Simulation summary

## HfZrSnS6 (Cm, monoclinic)
mBEEF results
remark: doubtful: it includes the strain energy of another functional's geometry
energy of mixing from Hf2SnS6 and Zr2SnS6 in the C2/m structure: 0.713 meV/atom